Calculated properties

With r2SCAN, we obtain for InMgSi in Cmcm a mass per unit volume of 4.35 g/cm3, a ΔE vs. competing phases of 175 meV per atom, a cohesive energy (E$_{coh}$) of 2.86 eV/atom and a DOS(E$_{F}$) of 0.41 per eV per atom. Calculations on the (1 0 0) surface plane of cubic lead titanium oxide (another cut of the same face) with r2SCAN yield a surface energy σ of 0.89 J/m^2. With HSE06, we obtain for IrLuO$_{4}$ in P2$_{1}$/c a calculated smallest valence-to-conduction band separation at the same k-point of 1.45 eV and a mass per unit volume of 10.10 g/cm3. Calculations on Mo$_{3}$VNa$_{2}$K$_{2}$O$_{12}$ in Fmmm with r2SCAN yield a maximum on-site magnetic moment of 0.32 μ_B, a volume magnetization μ$_{0M}$ of 0.03 T and a magnitude of the spin polarization at the Fermi level of 11 %.